Simulation summary

Within GGA-PBE, a slab model of the (10-10) surface of ordered W0.5Mo0.5Ge (about 8 Å thick, with Si for the outermost Ge) is found to have a calculated band gap of 0.00 eV.

CoNiB in No. 46 was studied in MACE-MPA-0 (machine-learned potential), where its formation energy equals -0.26 eV per atom.

Within GGA-PBE, In4AlP4Sb(010) in No. 8 (4.2 Å film) is found to have a mean distance to the nearest neighbour of 2.475 Å, a distance between the film's outermost nuclei of 3.420 Å and a shortest distance between two atoms of 2.305 Å.

PdNiSi2(010) in No. 11 (5.1 Å film) was studied in GGA-PBEsol, where its surface energy equals 1.74 J/m².